DFT results

r2SCAN with HSE06 band edges gives a substitutional nickel impurity at the tantalum site in tantalum(V) nitride (Ta3N5) in Cmcm, No. 63 (Wyckoff site 8f, x = 0, y = 0.13, z = 0.56, chemical potentials fixed by the decomposition phases) (remark: further charges may be stable) a ΔH_f (E_F = E_VBM + E_g/2) of 5.20 eV.